DFT results

Formula & Space group & System & Method & Remark & Result \\
\hline
magnesium oxide & - & Se incorporated on the O sublattice & HSE06 & the carriers may be the host's own; a charge may not be stable; the host's gap may be too narrow & (4+/+) defect level above the top of the valence band 0.54 eV; (4+/+) defect level below the bottom of the conduction band 5.99 eV \\
electron-induced dipolar dissociation (DD) of an isolated Fe(PF$_3$) molecule into Fe⁺ and [PF$_3$]⁻ & - & - & PBE0-D3(BJ)//ωB97X-D3(BJ) & not checked against measurements; a ground state's spin is unsure & reaction threshold energy from thermochemistry at 0 K 8.14 eV \\
3R-molybdenum disulphide & R3m & B incorporated on the Mo sublattice, Δμ$_i$ = 0 for all elements, relative to the elemental phases & HSE06 & a hybrid suits this metal reservoir poorly; not checked against measurements & formation energy with the Fermi level at midgap 5.16 eV; ground-state defect charge for E$_F$ − E$_V$ = E$_g$/2 -1 e; defect formation energy at the valence band maximum (q = 0) 5.59 eV; defect formation energy at the valence band maximum (q = -1) 5.83 eV; defect formation energy at the valence band maximum (q = -2) 6.69 eV \\
gas-phase ion-pair formation e⁻ + Sb(SiMe3) → Sb⁻ + SiMe3⁺ + e⁻ & - & - & r2SCAN-D4//ωB97X-D3(BJ) & not checked against measurements & reaction threshold energy from thermochemistry at 0 K 7.47 eV \\